Computed values

Within r2SCAN, NH4Zr2(PO4)3 (space group R3c) is found to have an average Bader charge of N of -1.12 e, an average Bader charge of H of 0.50 e, an average Bader charge of Zr of 2.83 e, an average Bader charge of P of 3.91 e and an average Bader charge of O of -1.52 e.
LaMgAgZn (space group F-43m) was studied in r2SCAN, where its average Bader charge of La equals 1.28 e, its average Bader charge of Mg equals 1.37 e, its average Bader charge of Ag equals -1.46 e and its average Bader charge of Zn equals -1.19 e.
Within r2SCAN, Dy2CoGa8 (space group P4/mmm) is found to have an average Bader charge of Dy of 1.35 e, an average Bader charge of Co of -0.56 e and an average Bader charge of Ga of -0.27 e.
Within r2SCAN, Y3IrAu2Zn3 (space group P-62m) is found to have an average Bader charge of Y of 1.73 e, an average Bader charge of Ir of -1.71 e, an average Bader charge of Au of -1.74 e and an average Bader charge of Zn of 0.00 e.